Calculated properties

Pd2TlF8 (C2/c) by r²SCAN => electrons per atom (filled shells, Tl 6s) 0.7, band centre from the Fermi level (filled shells, Tl 6s) -6.93 eV, electrons per atom (filled shells, Tl 6p) 0.5, band centre from the Fermi level (filled shells, Tl 6p) -5.09 eV, electrons per atom (filled shells, Pd 4d) 8.1, band centre from the Fermi level (filled shells, Pd 4d) -3.21 eV